DFT results

[harmonic transition-state theory on r²SCAN+rVV10//rev-vdW-DF2] RhCl(PF₃)₂(ads) → RhCl(PF₃)(ads) + PF₃(ads) on B-covered Rh(111), initial B coverage 23.5 atoms nm⁻², supercell area of 1.57 nm² (remark: the same calculation in rev-vdW-DF2 missed its lab check on clean surfaces' barriers; the surface itself rearranges; a bond is so stretched that an adsorbate may be little more than its pieces; the layer rearranges into a higher form than its reference, and a lower one may exist; it may split as it lands; the layer has a lower arrangement that the search missed; the barrier may be far too high, as the path may not begin at the reactant's lowest pose; the search may have missed a lower arrangement of the layer; the slab's lower magnetic state isn't used; may be too fast, as any rise to the separated fragments isn't counted): log10 of the rate constant of the forward reaction in s⁻¹ at 200 °C = 0.9, log10 of the rate constant of the forward reaction in s⁻¹ at 300 °C = 3.1, log10 of the rate constant of the forward reaction in s⁻¹ at 400 °C = 4.7
[harmonic transition-state theory on r²SCAN+rVV10//rev-vdW-DF2] the reaction CH3CH2OH* → CH2CH2OH* + H* on Ru(0001) precovered with 2.9 PF3 per nm², 1.02 nm² cell (remark: the same calculation in rev-vdW-DF2 missed its lab check on clean surfaces' barriers): log10 of the rate constant of the forward reaction in s⁻¹ at 200 °C = 7.5, log10 of the rate constant of the forward reaction in s⁻¹ at 300 °C = 8.4, log10 of the rate constant of the forward reaction in s⁻¹ at 400 °C = 8.9, log10(k_rev/s⁻¹) at 300 °C, per site at unit coverages = 5.8
[harmonic transition-state theory on rev-vdW-DF2] decomposition of surface-bound MoI₄ to surface-bound MoI₃ and I on Mo(110) with 10.7 coadsorbed H atoms per nm², supercell area of 1.12 nm² (remark: this method missed its lab check on clean surfaces' barriers; it may split as it lands; the barrier may be too high, as the path starts above the reactants' lowest state; may be too fast, as any rise to the separated fragments isn't counted): log10 of the rate constant of the forward reaction in s⁻¹ at 200 °C = 3.8, log10 of the rate constant of the forward reaction in s⁻¹ at 300 °C = 5.3, log10 of the rate constant of the forward reaction in s⁻¹ at 400 °C = 6.3
[harmonic transition-state theory on r²SCAN+rVV10//rev-vdW-DF2] *CF₂O → *CFO + *F over Ir(100) (remark: the same calculation in rev-vdW-DF2 missed its lab check on barriers): log10 of the rate constant of the forward reaction in s⁻¹ at 200 °C = 12.0, log10 of the rate constant of the forward reaction in s⁻¹ at 300 °C = 12.0, log10 of the rate constant of the forward reaction in s⁻¹ at 400 °C = 12.1, log10(k_rev/s⁻¹) at 300 °C, per site at unit coverages = 2.9, log10 of the probability of reaction per surface impingement from the gas at 300 °C = 0.0
[harmonic transition-state theory on RPBE//rev-vdW-DF2] reaction Al(CH3CH(CH2)CH3)2(hfac)* → Al(CH3CH(CH2)CH3)2* + hfac* on Al/Cu-terminated θ-CuAl2(101), hfac: hexafluoroacetylacetonate (remark: the surface itself rearranges; DFT didn't follow the whole path; the reactant is unbound in this method, so this means little): log10 of the rate constant of the forward reaction in s⁻¹ at 200 °C = 8.1, log10 of the rate constant of the forward reaction in s⁻¹ at 300 °C = 9.3, log10 of the rate constant of the forward reaction in s⁻¹ at 400 °C = 10.1